## MgGeP$_{2}$O$_{8}$ (C2/m, no. 12)
WC results
remark: doubtful: it includes the strain energy of another functional's geometry
ΔE$_{f}$: -2.15 eV/atom

## AlGa$_{3}$PAsSb$_{2}$ (Pm, no. 6)
SevenNet-0 (machine-learned potential) results
shear modulus (VRH average): 19.34 GPa
E$_{VRH}$: 51.46 GPa
highest zone-center phonon frequency of the computed cell: 355.1 cm⁻¹
mixing enthalpy with respect to Amm2 Ga$_{4}$PAsSb$_{2}$ and Amm2 Al$_{4}$PAsSb$_{2}$: -4.526 meV per atom
ν$_{VRH}$: 0.330
empirically estimated Vickers hardness: 2.920 GPa

## Si$_{5}$GeP$_{6}$ (Cm, no. 8)
r²SCAN+D3(BJ) results
ΔE$_{f}$: -0.14 eV/atom

## ordered PbGe$_{0.25}$Sn$_{0.75}$ (Cmm2, no. 35)
DFT-PBEsol results
average DOS within approximately ±0.2 eV of the Fermi level: 0.200 states/eV per atom

## Ta$_{2}$MoN$_{3}$ (R32, no. 155), +1% [0001] uniaxial strain
DFT (r2SCAN) results
volume: 10.6 Å3/atom

## CuAlTe$_{2}$ (copper aluminum ditelluride) (I$\bar{4}$2d, no. 122), under 0.5 GPa pressure
DFT-PBEsol results
a-axis lattice constant: 5.981 Å
lattice parameter c: 11.91 Å
volumetric mass density: 5.388 g/cc
mean nearest-neighbour distance: 2.565 Å
shortest Te–neighbor distance in the first coordination shell: 2.544 Å
maximum distance from Te to its first-shell neighbors: 2.631 Å
experiment: CuAlTe2 (chalcopyrite, I-42d) at ambient pressure: a = 5.976, c = 11.8 Å (298 K), density = 5.47 g/cm³ (298 K)

## Ta$_{5}$Ru (Cmmm, no. 65), +4.5% [100] uniaxial strain
BEEF-vdW results
average DOS within approximately ±0.2 eV of the Fermi level: 0.799 states/eV per atom
strain energy per atom: 22.86 meV per atom
uniaxial stress (+ tensile, − compressive): 9.695 GPa

## Hf2TiSe6 (R-3)
r²SCAN+D3(BJ) results
remark: without LO-TO splitting
highest Γ-point phonon frequency: 252 cm⁻¹